Computed values

NaCdCl3 (sodium cadmium chloride) (R-3), lattice fixed to that of NaCdBr3
functional: HLE17
effective mass of electrons: 0.62 m₀

36H-SiC (P3m1), uniaxially strained by +3% along [0001]
functional: GFN1-xTB (tight binding)
effective mass of electrons: 0.76 m₀
lab value: unstrained SiC (phase not stated): electron mass = 0.6 m_e

NaInHfF6 (sodium indium hafnium fluoride) (P312), (10-10) in-plane biaxial strain of +3%
functional: BLYP
remark: doubtful
effective mass of electrons: 0.75 m₀

C6H14N2 (P21/c)
functional: rVV10
effective mass of electrons: 1.13 m₀

CH4N2Se (P-42_1m), (001) in-plane biaxial strain of +1%
functional: r2SCAN+D3(BJ)
remark: doubtful: the result may have an error that comes from the set-up or the analysis
effective mass of electrons: 1.84 m₀

Ba3Mg4Zn2Sb6 (barium magnesium zinc antimonide) (P31m), uniaxially strained by -2.4% along [11-20]
functional: DFT-r2SCAN
effective mass of electrons: 0.32 m₀

C3F5AuClN (P21/m)
functional: MS-B86bl
effective mass of electrons: 2.98 m₀

InAl3As2P2 (P3m1), -1.5% uniaxial strain along [11-20]
functional: DFT-r2SCAN
effective mass of electrons: 0.38 m₀

C6FI2N3O6 (C2)
functional: rVV10
remark: doubtful
effective mass of electrons: 3.39 m₀

Na3CrH6 (sodium chromium hydride) (C2/m)
functional: DFT-PBEsol
effective mass of electrons: 0.86 m₀

Cu4InGaAl2S8 (Amm2), -2% uniaxial strain along [100]
functional: DFT-r2SCAN
effective mass of electrons: 0.23 m₀

C22H32O4 (P-1)
functional: HSE06+D3(BJ)
effective mass of electrons: 1.00 m₀

SrCuSeF (P4/nmm)
functional: DFT (LDA)
effective mass of electrons: 0.23 m₀

BaCu2O2 (barium copper oxide) (I4_1/amd), lattice fixed to that of SrCu2O2
functional: r2SCAN+D4
effective mass of electrons: 0.34 m₀

C8H6N2S6 (P2_1/c), external pressure of 1 GPa
functional: r2SCAN+D3(BJ)-ATM
effective mass of electrons: 0.60 m₀

ordered Mg0.25Cd0.75Te (P-4m2), lattice fixed to that of MgZn3Te4
functional: DFT-r2SCAN
effective mass of electrons: 0.14 m₀